Simulation summary

Task: estimate the r²SCAN result for triclinic Cd₃Hg₃S₂Se₄ (#1) (remark: doubtful: the gap is so narrow that the bands may be inverted).
Answer: effective mass of electrons 0.03 m₀

Task: estimate the r²SCAN+D4 result for orthorhombic AlGaSiO₅ (#36).
Answer: effective mass of electrons 0.42 m₀

Q: What does AM05 give for monoclinic Pb₃ZrTiSnO₉ (#8) (remark: doubtful)?
A: The effective mass of electrons is 0.43 m₀.

Q: What does r²SCAN give for orthorhombic CaAg₂GeS₄ (#23)?
A: The effective mass of electrons is 0.27 m₀.